1. Cu in Fm3̄m, No. 225, step running along the [11̄0] direction on the (110) facet, Cu atom coordinated by 9 atoms within 3.03 Å, non-reconstructed (7 7 1̄) vicinal with single-height steps separating terraces of width 12.5 Å: PBEsol outward displacement from the bulk position normal to the vicinal surface -0.01 Å, mean bond-length relaxation (d − d_bulk)/d_bulk -0.7 %, centre of the occupied d band (ε_d − E_F) -2.57 eV
2. intermediate in the aqueous cleavage of the Ge-H bond of Ge(GeH3)2(SiH3)-H (a cluster model of SiGe) by OH⁻, 3 further explicit waters, etchant at 1 mol/L, direct path with no adduct; at this point: with the bond broken and a new group on the center: ωB97M-V/SMD//B3LYP-D4 IAO-derived charge of the germanium center 0.40 e, q_IAO(leaving H) -0.60 e, Wiberg bond index (WBI) for the new Ge-O bond 0.75
3. the gas-phase reaction Cu(hfac)2 + H2 → CuH(hfac) + Hhfac, hfac: hexafluoroacetylacetonato: PBE0-D3(BJ) (remark: not checked against measurements) reaction enthalpy ΔH_r at T = 298 K 145.6 kJ/mol, entropy of reaction, ΔS_rxn (T = 298 K, P = 1 bar) 93 J/(mol K)
4. bare C54-TiSi₂(001) slab, reaction Ru(dmbd)(CO)3 → C9H9O3Ru* + H* (by C-H scission; Ru(dmbd)(CO)3 = tricarbonyl(2,3-dimethylbutadiene)ruthenium), surface cell area 1.57 nm²: r2SCAN+rVV10 (remark: other bonds change too; the slab has a lower form) d_TS(C–H) of the bond cleaved in the reaction 1.59 Å, lower limit of the transition-state imaginary frequency 1052 cm^-1, zero-point energy correction to the transition-state energy relative to the separated reactants -0.16 eV